GeH4 adsorbate on hexagonal La2O3(0001) bearing 10.0 OH per nm² from hydroxylation, associative (non-dissociative) adsorption at 0.83 nm⁻² by r²SCAN+rVV10 (remark: one of several forms of this termination; the surface is metastable, as it has a lower form) -> shortest bond from adsorbate H to surface La 2.90 angstrom, largest change in germanium-hydrogen bond length on adsorption 0.006 angstrom